Computed values

Formula; Symmetry; System; Functional; Result
Au; -; (111) surface slab, t ≈ 7 Å, outermost Au atoms replaced with Ag; PBE; WF 4.59 eV
GaCl2 (0 0 1) surface; Pnna; 4.7 Å slab; HSE06@PBE; VBM depth below vacuum 7.58 eV
ZrNbCN; P4/mmm; neutral V(Zr) defect, +3.6% biaxial epitaxial strain on (001) (ordered-phase indexing), 32-atom simulation cell, elemental phases as reference; PBEsol; formation enthalpy 4.84 eV
Mg5SSe3Te; Imm2; -; PBE; computed direct band gap 1.963 eV